With SevenNet-0 (machine-learned potential), we obtain for NbC (F-43m) a heat of formation of 0.00 eV/atom. Measurements on NbC (NaCl type, Fm-3m) find a formation enthalpy of -139.8 kJ/mol.
With AM05, we obtain for 3C-germanium carbide an average volume per atom of 12.1 Å3/atom.
Calculations on a neutral yttrium-site vacancy in CRh3Y (Pm-3m) (40-atom cell, chemical potentials of the pure elements) with MACE-MPA-0 (machine-learned potential) yield an E_f of 4.67 eV.
Calculations on a neutral H interstitial in SnSiGeO6 (P1) (27-atom cell) with PBEsol yield a largest displacement magnitude among host-lattice atoms of 0.395 angstrom.
Calculations on Br2ClGe3I6Rb3 (Cm) with PBE+D3(BJ) yield a conduction-band effective mass of 0.12 m_0.
Calculations on ordered Mg0.25Hg0.75O (P3m1) with PBE yield a heat of formation of -0.75 eV/atom.
Calculations on the neutral hydrogen interstitial in ordered AlP0.5As0.5 (P-4m2) (32-atom cell, chemical potentials of the pure elements) with PBE (remark: doubtful: it includes the strain energy of another functional's geometry) yield an E_f of 2.10 eV.
With PBEsol, we obtain for the (11-20) facet of NiSi4Ti (R-3m) (d_slab = 3.6 Å) a mean nearest-neighbour distance of 2.303 angstrom, a separation of the film's two opposite outermost atomic planes of 2.115 angstrom and a shortest interatomic distance of 2.239 angstrom.
Calculations on AuGaS3 (Cc) with PBE yield a theoretical band gap of 1.25 eV.
Calculations on the (010) facet of C3Nb2Ta (Immm) (d_slab = 9.0 Å) with SevenNet-l3i5 (machine-learned potential) yield a specific surface energy of 1.54 J m⁻².
Calculations on Ge4STeSe2 (Pm) with B3PW91 yield a theoretical band gap of 1.73 eV.
With vdW-DF-C09, we obtain for NbSSe (P-1) (remark: doubtful) a density of electronic states g(E) within roughly 0.4 eV on either side of the Fermi level of 0.687 states/eV per atom.